Simulation summary

Calculations on neutral antisite Cl on the N sublattice in Sr2N2Cl [C2/c] (supercell of 30 atoms) with SG4 yield a near-Fermi-level density of states (DOS, window half-width ≈ 0.4 eV) of 0.314 states/eV per atom. With LDA, we obtain for Sc4CdGa11 [Ama2] (well-separated dopants) a near-Fermi-level density of states (DOS, window half-width ≈ 0.4 eV) of 0.361 states/eV per atom. With r²SCAN, we obtain for In on the Sn site in SrCaNi4Sn2 [P-6m2] (1/8 substitution) a near-Fermi-level density of states (DOS, window half-width ≈ 0.4 eV) of 0.628 states/eV per atom. With HSE, we obtain for Sb4P3Se [Pm] (remark: doubtful: it relaxed to a cell whose proportions differ from the given one's by over 8%) a near-Fermi-level density of states (DOS, window half-width ≈ 0.4 eV) of 0.252 states/eV per atom. Calculations on Zn on the Al site (8-fold site) in BaGa4Al3 [P4/mmm] (4.17% Zn doping) with r²SCAN+SOC yield a near-Fermi-level density of states (DOS, window half-width ≈ 0.4 eV) of 0.263 states/eV per atom. Calculations on Nb2Pt [C2/m] with HSE yield a near-Fermi-level density of states (DOS, window half-width ≈ 0.4 eV) of 0.616 states/eV per atom. With r²SCAN, we obtain for a neutral Mn vacancy (next to 4 Mn and 8 Pd) in Mn3Pd4Zn [I4/mmm] (32-atom cell) a near-Fermi-level density of states (DOS, window half-width ≈ 0.4 eV) of 0.286 states/eV per atom, a spin polarization near the Fermi level of -1.66 %, a total magnetization of the cell of 4.64 μB and a maximum atom-resolved spin moment of 4.270 μB. Calculations on neutral antisite Fe on the Ga sublattice in Fe6Ga2B [P31m] (supercell of 27 atoms) with optB88-vdW yield a near-Fermi-level density of states (DOS, window half-width ≈ 0.4 eV) of 0.751 states/eV per atom, a spin polarization near the Fermi level of -36.33 %, a total magnetization of the cell of 42.61 μB and a maximum atom-resolved spin moment of 2.506 μB. With rev-vdW-DF2, we obtain for Co4NiSi10 [I4/mmm] a near-Fermi-level density of states (DOS, window half-width ≈ 0.4 eV) of 0.296 states/eV per atom. With r²SCAN, we obtain for Fe on the Ni site (site 3 of 3) in MoNi5 [Cmmm] (1/30 substitution) a near-Fermi-level density of states (DOS, window half-width ≈ 0.4 eV) of 0.982 states/eV per atom, a spin polarization near the Fermi level of -10.59 %, a total magnetization of the cell of 4.55 μB and a maximum atom-resolved spin moment of 2.992 μB. Calculations on Bi substituting for Sb in Cu5Sb [C2/m] (1 in 6) with GGA-PBEsol yield a near-Fermi-level density of states (DOS, window half-width ≈ 0.4 eV) of 0.287 states/eV per atom. With GGA-PBEsol, we obtain for NiAl7 [Fm-3m] (remark: doubtful) a near-Fermi-level density of states (DOS, window half-width ≈ 0.4 eV) of 0.465 states/eV per atom.